DFT results

NbCuSi (P4/nmm, #129) / r2SCAN / modulus of elasticity in shear 108 GPa / Young's modulus 275 GPa
Ti4MoTe4 (I4/m, #87) / r²SCAN+rVV10 / modulus of elasticity in shear 34 GPa / Young's modulus 82 GPa
AgZnInTe3 (I-42d, #122) / r²SCAN+rVV10 / modulus of elasticity in shear 17 GPa / Young's modulus 45 GPa
Ba3Y4O9 (R3, #146) / r2SCAN / modulus of elasticity in shear 50 GPa / Young's modulus 129 GPa
Ca2Sn3O8 (C2/m, #12) / r2SCAN / modulus of elasticity in shear 51 GPa / Young's modulus 135 GPa
BiBO3 (P21/c) / r2SCAN / modulus of elasticity in shear 33 GPa / Young's modulus 85 GPa
Fe5Pt (Cmmm, #65) / r2SCAN / modulus of elasticity in shear 84 GPa / Young's modulus 219 GPa
Hf3ZnN (Cmcm, #63) / r²SCAN+rVV10 / modulus of elasticity in shear 106 GPa / Young's modulus 262 GPa